Computed values

Q: What does r2SCAN+U give for Co1 Hf1 La2 O6 (space group No. 14)?
A: The ΔE_f is -3.36 eV per atom.